Task: estimate the HSE06 result for zinc-site carbon ($\mathrm{C_{Zn}}$) in zinc-blende ZnSe (remark: a further charge may be stable).
Answer: highest stable charge 2 e and lowest stable charge -1 e